Simulation summary

[r²SCAN+rVV10] alpha-PbO2 (Pbcn), Al substituting for Pb, 1 in 8: substitution energy = -3.46 eV
[HISS] Nb2Rh5Pt5 (C2/m): N(E) within ~0.4 eV of EF = 0.547 states/eV per atom
[DFT (LDA)] CrPd2Au6 (C2/m), (100) surface, 11.5 Å film (remark: not the ground state): WF = 4.97 eV
[r²SCAN-L] Ru2Pt2NiAl5 (P4/mmm), neutral Al-on-Pt antisite, 40-atom cell, from the pure elements (remark: doubtful: it includes the strain energy of another functional's geometry): formation enthalpy = 1.78 eV
[DFT-PBEsol] SrInSn4 (010) (Immm), slab thickness = 7.0 Å: N(E) within ~0.2 eV of EF = 0.438 states/eV per atom
[DFT-r2SCAN] Ca3MgF8 (Pm-3m) (remark: doubtful: the cell and its end members may not have kept one structure): formation energy referenced to the Fm-3m phases of CaF2 and MgF2 = 36.25 meV per atom
[PET-OMat-S (machine-learned potential)] ordered HgSe0.5Te0.5 (R3m), neutral interstitial Se (Se_i), 32-atom host supercell, chemical potentials taken from the elemental phases: formation enthalpy = 0.86 eV
[DFT-PBEsol] Sc4Ir2Rh (0001) (R-3m), slab thickness = 14.6 Å: computed Eg = 0.00 eV